DFT results

TiNbP (Pnma) by r2SCAN meta-GGA → plasma frequency 2.77 eV, rms Fermi velocity 3.66 ×10⁵ m/s, resistivity times mean free path 24.9 ×10⁻¹⁶ Ω m², lowest plasma frequency 2.61 eV, highest plasma frequency 2.93 eV, resistivity times mean free path along best axis 24.0 ×10⁻¹⁶ Ω m²